Calculated properties

three-coordinated Si dangling-bond site (all three neighbours O) near the interface of SiO2 on a Si(001) substrate, interface model 3, 3.6 Å into the amorphous SiO2 from interface 2, total charge 0, reaction: Si• + H2O → Si-OH + H; r²SCAN+rVV10 + transition-state theory with a kT/h prefactor (remark: one path at one site in one model; the released atom ends up bonded, not free; not checked against measurements); lg(kf/s⁻¹), ZPE-corrected, at 125 °C 3.5; lg(kf/s⁻¹), ZPE-corrected, at 400 °C 7.6